Calculated properties

compound; symmetry; case; functional; remark; result
PtNiSi2; #26; -4.5% uniaxial strain along [001], other dimensions held; PBE; -; "average distance from each atom to its closest neighbor 2.314 Å; distance from nickel to the closest atom in its first coordination shell 2.294 Å; distance from nickel to the furthest atom in its first coordination sphere 2.811 Å"
Ta4ZrN5; #187; on the lattice of Ta4NbN5; r2SCAN; -; "average distance from each atom to its closest neighbor 2.211 Å; mean bond length between the Zr site and its 6 nearest neighbours 2.297 Å"
BST50; #38; +2.4% biaxial strain in the (001) plane, other dimensions held; PBEsol; -; "average distance from each atom to its closest neighbor 2.058 Å; distance from oxygen to the closest atom in its first coordination shell 1.865 Å; distance from oxygen to the furthest atom in its first coordination sphere 2.139 Å"
cubic potassium hexabromoplatinate(IV); -; +2.4% shear strain between [110] and [001]; r2SCAN; -; "average distance from each atom to its closest neighbor 2.739 Å; distance from platinum to the closest atom in its first coordination shell 2.483 Å; distance from platinum to the furthest atom in its first coordination sphere 2.484 Å"
Al2PAs; #160; +3.6% shear strain between [0001] and [1-100]; PBEsol; -; "average distance from each atom to its closest neighbor 2.390 Å; distance from phosphorus to the closest atom in its first coordination shell 2.371 Å; distance from phosphorus to the furthest atom in its first coordination sphere 2.407 Å"
Hf2Zr4Ni3Pt3Ge6; #115; +2.25% shear strain between [100] and [001]; PBEsol; -; "average distance from each atom to its closest neighbor 2.559 Å; distance from platinum to the closest atom in its first coordination shell 2.594 Å; distance from platinum to the furthest atom in its first coordination sphere 2.662 Å"
GeSc2Se4; -; freestanding sheet, -0.75% biaxial strain in its plane; r2SCAN+rVV10; -; "average distance from each atom to its closest neighbor 2.619 Å; thickness between the outermost atoms 10.65 Å; distance from germanium to the closest atom in its first coordination shell 2.577 Å; distance from germanium to the furthest atom in its first coordination sphere 2.577 Å"
KAgO; #139; +1.5% shear strain between [110] and [001]; r2SCAN; -; "average distance from each atom to its closest neighbor 2.261 Å; distance from silver to the closest atom in its first coordination shell 2.052 Å; distance from silver to the furthest atom in its first coordination sphere 2.052 Å"
K2TaNbO6; Pmm2; +3.6% shear strain between [001] and [100]; PBE; doubtful: the cells may differ in a second way, such as a distortion that only some of them made, so their differences needn't come from the stated change; "average distance from each atom to its closest neighbor 2.102 Å; distance from niobium to the closest atom in its first coordination shell 1.859 Å; distance from niobium to the furthest atom in its first coordination sphere 2.252 Å"
Co4N; Pm-3m; +2.4% uniaxial strain along [111], other dimensions held; PBEsol; -; "average distance from each atom to its closest neighbor 1.998 Å; distance from nitrogen to the closest atom in its first coordination shell 1.849 Å; distance from nitrogen to the furthest atom in its first coordination sphere 1.849 Å"
GaAl2As3; #156; on the lattice of GaAl2P3; PBEsol; -; "average distance from each atom to its closest neighbor 2.363 Å; mean bond length between the As site and its 4 nearest neighbours 2.364 Å"
tetragonal potassium niobate; -; +2% uniaxial strain along [100], other dimensions held; PBEsol; -; "average distance from each atom to its closest neighbor 2.106 Å; distance from potassium to the closest atom in its first coordination shell 2.785 Å; distance from potassium to the furthest atom in its first coordination sphere 2.943 Å"
SnSi4C5; I-4m2; +5.4% shear strain between [100] and [001]; PBE; -; "average distance from each atom to its closest neighbor 1.913 Å; distance from tin to the closest atom in its first coordination shell 2.110 Å; distance from tin to the furthest atom in its first coordination sphere 2.166 Å"
Nb4VC2N3; #187; -2.25% uniaxial strain along [11-20], other dimensions held; PBEsol; -; "average distance from each atom to its closest neighbor 2.162 Å; distance from carbon to the closest atom in its first coordination shell 2.111 Å; distance from carbon to the furthest atom in its first coordination sphere 2.194 Å"
rock-salt barium selenide; #225; +2.4% biaxial strain in the (001) plane, other dimensions held; PBE; -; "average distance from each atom to its closest neighbor 3.336 Å; distance from selenium to the closest atom in its first coordination shell 3.336 Å; distance from selenium to the furthest atom in its first coordination sphere 3.416 Å"
W4Se5Te3; #156; -2.25% uniaxial strain along [1-100], other dimensions held; PBE+D3(BJ); -; "average distance from each atom to its closest neighbor 2.572 Å; distance from tungsten to the closest atom in its first coordination shell 2.527 Å; distance from tungsten to the furthest atom in its first coordination sphere 2.712 Å"
Hf3Ti2NbN6; #38; +1.12% shear strain between [001] and [010]; PBE; -; "average distance from each atom to its closest neighbor 2.191 Å; distance from nitrogen to the closest atom in its first coordination shell 2.174 Å; distance from nitrogen to the furthest atom in its first coordination sphere 2.263 Å"
gallium arsenide; #166; on the lattice of GaP; PBEsol; -; "average distance from each atom to its closest neighbor 2.353 Å; mean bond length between the As site and its 4 nearest neighbours 2.361 Å"
GeCrTe3; -; freestanding sheet, +1.2% biaxial strain in its plane; PBE; -; "average distance from each atom to its closest neighbor 2.626 Å; thickness between the outermost atoms 3.406 Å; distance from germanium to the closest atom in its first coordination shell 2.414 Å; distance from germanium to the furthest atom in its first coordination sphere 2.642 Å"
silicon nitride; #220; on the lattice of Ge3N4; PBE; -; "average distance from each atom to its closest neighbor 1.864 Å; mean bond length between the Si site and its 4 nearest neighbours 1.864 Å"
lithium aluminum disulfide; #156; on the lattice of LiGaS2; PBE; -; "average distance from each atom to its closest neighbor 2.276 Å; avg. 1NN shell distance (Al site) 2.322 Å"
SnPtS4; -; freestanding sheet, +3.6% biaxial strain in its plane; PBEsol; -; "average distance from each atom to its closest neighbor 2.434 Å; thickness between the outermost atoms 2.678 Å; distance from platinum to the closest atom in its first coordination shell 2.392 Å; distance from platinum to the furthest atom in its first coordination sphere 2.413 Å"
w-boron nitride; -; +1.12% shear strain between [1-100] and [11-20]; PBEsol; -; "average distance from each atom to its closest neighbor 1.555 Å; distance from nitrogen to the closest atom in its first coordination shell 1.555 Å; distance from nitrogen to the furthest atom in its first coordination sphere 1.575 Å"
1T-HfS2; P-3m1; +2.25% shear strain between [1-100] and [0001]; PBE+D3(BJ); -; "average distance from each atom to its closest neighbor 2.535 Å; distance from sulfur to the closest atom in its first coordination shell 2.535 Å; distance from sulfur to the furthest atom in its first coordination sphere 2.537 Å"